DFT results

Sc3Ir2PdAl3 (No. 189); r²SCAN; width of hyperbolic range: 0.00 eV; mean interband ε2 from 800 to 2500 nm: 43
SrMgCu (No. 71); r²SCAN; absorption of a small sphere in water (400 to 700 nm): 33 μm²/μm³; absorption of a small sphere in water (700 to 1350 nm): 4.6 μm²/μm³
Ca3Mg7In4 (No. 12); r²SCAN; bulk modulus: 38 GPa
KMnHP3O10 (No. 15); r2SCAN+U; formation energy: -2.31 eV/atom